When La3As2Sb [P-3m1] is calculated with PBEsol, the frequency of the lowest Γ-point optical mode (negative values denote imaginary frequencies) is 78.96 cm⁻¹.
We ran PBEsol on InGa4P3As2 [Imm2] and found that its electron band mass is 0.06 m₀.
When Ga2Al2P3Bi [P3m1] is calculated with PBEsol+D3, the electronic density of states near the Fermi level (within about 0.2 eV) is 0.147 states/eV per atom.
We ran HSE06 on VPd [P4/nmm] (remark: doubtful: it includes the strain energy of another functional's geometry) and found that its enthalpy of formation is -0.26 eV atom⁻¹.